Cs3KAg2P2 (Pm) by PBEsol (remark: doubtful) => effective mass of electrons 0.43 m₀